Simulation summary

According to SevenNet-l3i5 (machine-learned potential), triclinic La<sub>2</sub>YIn<sub>3</sub>Se<sub>5</sub>S (P1, no. 1) has an energy of mixing from La2YIn3S6 and La2YIn3Se6 in the C2/m structure of -2.298 meV/atom.